Calculated properties

Within PBEsol, Pt2LuSi2 in #139 (remark: not checked against measurements; the lattice has imaginary phonons at 295 K in one or more functionals) is found to have a ballistic conductance per area (across the (001) plane) of 0.736 ×10¹⁵ S/m², a ballistic conductance per area (across the (100) plane) of 0.621 ×10¹⁵ S/m², a ballistic conductance per area (across the (110) plane) of 0.606 ×10¹⁵ S/m², a ballistic conductance per area (across the (101) plane) of 0.657 ×10¹⁵ S/m², a ballistic conductance per area (across the (111) plane) of 0.625 ×10¹⁵ S/m² and a ballistic conductance per area (mean over all planes) of 0.674 ×10¹⁵ S/m².